1. aluminum on the gallium site near the Al2O3/GaN(0001) interface, depth 3.5 Å in GaN, interface 1 = Ga-polar (0001) GaN meeting Al2O3, 4 N nearest neighbours: HSE (remark: one site in one model; shallow levels aren't counted) stable charge across the gap of GaN 0.00 e
2. •N≡Si2Ga dangling bond with the N replaced by O, near the interface of Si3N4 on polar-face GaN, interface 1, GaN (0001) (Ga face)/amorphous Si3N4, d = 1.1 Å into the Si3N4: HISS (remark: one site in one model; shallow levels aren't counted) stable charge across the gap of GaN 0.00 e
3. Mg on Ga's site with added H near the interface of SiO2 on the polar faces of GaN, 3.5 Å into the GaN from interface 1, the Ga face, (0001), of GaN against SiO2: r²SCAN (remark: one site in one model; shallow levels aren't counted) stable charge across the gap of GaN 0.00 e